When scandium antimonide (#198) is calculated with DFT (PBEsol), the density is 6.080 g/cm³, the mean distance to the nearest neighbour is 2.944 Å, the lattice constant a is 5.668 Å and the mean distance from the Sc site to its 13 nearest neighbours is 3.244 Å.